According to DFT (r2SCAN), tetragonal FeZrC2 [P4/nmm, tetragonal] has a volume of 10 Å³/atom.